DFT results

1. Cu₃Pt₄Pd₂ [P3m1]: r²SCAN bare conduction-electron plasma energy Ep 6.76 eV, unscreened plasma energy (minimum over polarisation directions) 4.11 eV, −ε′/ε″ (633 nm) 0.79, solar absorptivity of the opaque material 26 %, fraction of daylight transmitted by a 10-nm-thick film 25 %, hyperbolic spectral bandwidth Δ(ħω) 0.00 eV
2. PdRh₂Hf₃ [Cmmm]: r²SCAN bare conduction-electron plasma energy Ep 5.80 eV, unscreened plasma energy (minimum over polarisation directions) 5.27 eV, lowest volume plasmon energy Ep 12.12 eV, −ε′/ε″ (633 nm) 0.68, solar absorptivity of the opaque material 37 %, fraction of daylight transmitted by a 10-nm-thick film 49 %
3. Al₃Ta₅C [P6₃/mcm]: r²SCAN bare conduction-electron plasma energy Ep 2.92 eV, unscreened plasma energy (minimum over polarisation directions) 2.48 eV, lowest volume plasmon energy Ep 20.40 eV, solar absorptivity of the opaque material 44 %, fraction of daylight transmitted by a 10-nm-thick film 20 %, hyperbolic spectral bandwidth Δ(ħω) 0.00 eV
4. Rh₂NiTi₂ [Cmc2₁]: r²SCAN bare conduction-electron plasma energy Ep 2.09 eV, unscreened plasma energy (minimum over polarisation directions) 1.90 eV, lowest volume plasmon energy Ep 12.56 eV, solar absorptivity of the opaque material 40 %, fraction of daylight transmitted by a 10-nm-thick film 15 %, hyperbolic spectral bandwidth Δ(ħω) 0.00 eV
5. Ga₂In₂PdMg₅ [P4/mbm]: r²SCAN bare conduction-electron plasma energy Ep 5.02 eV, unscreened plasma energy (minimum over polarisation directions) 4.39 eV, lowest volume plasmon energy Ep 11.60 eV, −ε′/ε″ (633 nm) 1.4, solar absorptivity of the opaque material 19 %, fraction of daylight transmitted by a 10-nm-thick film 20 %
6. MoSc₁₂C₇ [R3̄]: r²SCAN bare conduction-electron plasma energy Ep 1.70 eV, unscreened plasma energy (minimum over polarisation directions) 1.64 eV, lowest volume plasmon energy Ep 13.41 eV, solar absorptivity of the opaque material 55 %, fraction of daylight transmitted by a 10-nm-thick film 38 %, hyperbolic spectral bandwidth Δ(ħω) 0.00 eV
7. IrNiCo [Imm2]: r²SCAN bare conduction-electron plasma energy Ep 5.55 eV, unscreened plasma energy (minimum over polarisation directions) 4.54 eV, lowest volume plasmon energy Ep 21.67 eV, −ε′/ε″ (633 nm) 0.44, solar absorptivity of the opaque material 29 %, fraction of daylight transmitted by a 10-nm-thick film 15 %
8. Pd₂MgLa₂ [P4/mbm]: r²SCAN bare conduction-electron plasma energy Ep 3.30 eV, unscreened plasma energy (minimum over polarisation directions) 3.20 eV, lowest volume plasmon energy Ep 10.58 eV, −ε′/ε″ (633 nm) 0.37, solar absorptivity of the opaque material 41 %, fraction of daylight transmitted by a 10-nm-thick film 34 %
9. Ir₂Sr₃As₄ [C2/m]: r²SCAN bare conduction-electron plasma energy Ep 2.72 eV, unscreened plasma energy (minimum over polarisation directions) 1.46 eV, lowest volume plasmon energy Ep 14.94 eV, −ε′/ε″ (633 nm) 0.03, solar absorptivity of the opaque material 55 %, fraction of daylight transmitted by a 10-nm-thick film 44 %
10. SnAgSc [P6̄2m]: r²SCAN bare conduction-electron plasma energy Ep 1.58 eV, unscreened plasma energy (minimum over polarisation directions) 1.31 eV, lowest volume plasmon energy Ep 12.97 eV, solar absorptivity of the opaque material 48 %, fraction of daylight transmitted by a 10-nm-thick film 23 %, hyperbolic spectral bandwidth Δ(ħω) 0.00 eV
11. InTa₄C₂S [P6̄m2]: r²SCAN bare conduction-electron plasma energy Ep 4.76 eV, unscreened plasma energy (minimum over polarisation directions) 2.40 eV, lowest volume plasmon energy Ep 21.72 eV, −ε′/ε″ (633 nm) 0.32, solar absorptivity of the opaque material 40 %, fraction of daylight transmitted by a 10-nm-thick film 31 %
12. NbFeCoIr [Pmmm]: r²SCAN bare conduction-electron plasma energy Ep 4.58 eV, unscreened plasma energy (minimum over polarisation directions) 4.37 eV, lowest volume plasmon energy Ep 9.16 eV, solar absorptivity of the opaque material 39 %, fraction of daylight transmitted by a 10-nm-thick film 8 %, hyperbolic spectral bandwidth Δ(ħω) 0.00 eV
13. Cu₄NaAs₂ [R3̄m]: r²SCAN bare conduction-electron plasma energy Ep 4.18 eV, unscreened plasma energy (minimum over polarisation directions) 0.65 eV, lowest volume plasmon energy Ep 1.47 eV, width of the transparent region above the plasmon frequency 0.00 eV, solar absorptivity of the opaque material 54 %, fraction of daylight transmitted by a 10-nm-thick film 34 %
14. Pd₃Zr₂ [I4/mmm]: r²SCAN bare conduction-electron plasma energy Ep 4.13 eV, unscreened plasma energy (minimum over polarisation directions) 3.48 eV, lowest volume plasmon energy Ep 11.29 eV, solar absorptivity of the opaque material 49 %, fraction of daylight transmitted by a 10-nm-thick film 41 %, hyperbolic spectral bandwidth Δ(ħω) 0.00 eV
15. RuNiZr₄ [I422]: r²SCAN bare conduction-electron plasma energy Ep 2.92 eV, lowest volume plasmon energy Ep 16.56 eV, −ε′/ε″ (633 nm) 0.01, solar absorptivity of the opaque material 38 %, fraction of daylight transmitted by a 10-nm-thick film 19 %, hyperbolic spectral bandwidth Δ(ħω) 0.00 eV
16. AuRuY₂ [P4/mmm]: r²SCAN bare conduction-electron plasma energy Ep 5.68 eV, unscreened plasma energy (minimum over polarisation directions) 5.54 eV, lowest volume plasmon energy Ep 11.35 eV, −ε′/ε″ (633 nm) 0.31, solar absorptivity of the opaque material 40 %, fraction of daylight transmitted by a 10-nm-thick film 35 %
17. AlPt₅Pd₂ [I4/mmm]: r²SCAN bare conduction-electron plasma energy Ep 4.56 eV, unscreened plasma energy (minimum over polarisation directions) 2.59 eV, lowest volume plasmon energy Ep 21.88 eV, −ε′/ε″ (633 nm) 0.61, solar absorptivity of the opaque material 28 %, fraction of daylight transmitted by a 10-nm-thick film 16 %
18. MgHfPt2 [Fm-3m]: r²SCAN bare conduction-electron plasma energy Ep 7.08 eV, lowest volume plasmon energy Ep 12.39 eV, −ε′/ε″ (633 nm) 1.9, solar absorptivity of the opaque material 29 %, fraction of daylight transmitted by a 10-nm-thick film 61 %, average interband contribution to Im(ε) in the 800–2500 nm range 26
19. PdBaP₂ [Cmcm]: r²SCAN bare conduction-electron plasma energy Ep 3.97 eV, unscreened plasma energy (minimum over polarisation directions) 2.09 eV, lowest volume plasmon energy Ep 12.72 eV, −ε′/ε″ (633 nm) 0.18, solar absorptivity of the opaque material 46 %, fraction of daylight transmitted by a 10-nm-thick film 50 %
20. Zr4ON3 [Cmmm]: r²SCAN bare conduction-electron plasma energy Ep 6.00 eV, unscreened plasma energy (minimum over polarisation directions) 4.79 eV, lowest volume plasmon energy Ep 3.86 eV, width of the transparent region above the plasmon frequency 0.00 eV, −ε′/ε″ (633 nm) 1.8, solar absorptivity of the opaque material 21 %
21. Zn₂Ir₄FeHf [P4/mmm]: r²SCAN bare conduction-electron plasma energy Ep 3.63 eV, unscreened plasma energy (minimum over polarisation directions) 3.53 eV, lowest volume plasmon energy Ep 15.12 eV, solar absorptivity of the opaque material 46 %, fraction of daylight transmitted by a 10-nm-thick film 17 %, hyperbolic spectral bandwidth Δ(ħω) 0.00 eV
22. GaCuZr [Imm2]: r²SCAN bare conduction-electron plasma energy Ep 3.86 eV, unscreened plasma energy (minimum over polarisation directions) 3.21 eV, lowest volume plasmon energy Ep 15.52 eV, solar absorptivity of the opaque material 48 %, fraction of daylight transmitted by a 10-nm-thick film 31 %, hyperbolic spectral bandwidth Δ(ħω) 0.00 eV
23. In₂Zr₄CN [P3̄m1]: r²SCAN bare conduction-electron plasma energy Ep 3.36 eV, unscreened plasma energy (minimum over polarisation directions) 2.28 eV, lowest volume plasmon energy Ep 14.49 eV, solar absorptivity of the opaque material 46 %, fraction of daylight transmitted by a 10-nm-thick film 22 %, hyperbolic spectral bandwidth Δ(ħω) 0.00 eV
24. MnCrSb₂ [P3̄m1]: r²SCAN bare conduction-electron plasma energy Ep 4.44 eV, unscreened plasma energy (minimum over polarisation directions) 4.30 eV, lowest volume plasmon energy Ep 16.50 eV, solar absorptivity of the opaque material 48 %, fraction of daylight transmitted by a 10-nm-thick film 30 %, hyperbolic spectral bandwidth Δ(ħω) 0.00 eV